DFT results

Compound & Case & Theory & Remark & Initial-state part of the Ti 2p3/2 shift (relative to Ti bonded to 4 N in gaseous Ti(NMe2)4) [eV] \\
\hline
hexagonal La2O3(0001) hydroxylated to 10.0 OH groups/nm² & Ti atom (in C6H18N3Ti; bonded to 3 N, and to 2 O of the surface) of the adsorbed product of the step O-H* + Ti(NMe2)4 → O-Ti(NMe2)3* + HNMe2, coverage 0.83 per nm² & r2SCAN ΔSCF on r2SCAN+rVV10 geometries & not checked against measurements; one of several forms of this termination; the surface is metastable, as it has a lower form; the product may have lower forms; less sure for a transition metal in a compound & -0.12 \\
(100) surface of Si0.5Ge0.5 with each dimer capped by OH at silicon and H at germanium, the groups alternating sides along the row & Ti atom (in C6H18N3Ti; bonded to 3 N, and to O of the surface) of the adsorbed product of the step O-H* + Ti(NMe2)4 → O-Ti(NMe2)3* + HNMe2, coverage 0.82 per nm² & r2SCAN ΔSCF on r2SCAN+rVV10 geometries & not checked against measurements; one random arrangement of the alloy; the product may have lower forms; less sure for a transition metal in a compound & 0.65 \\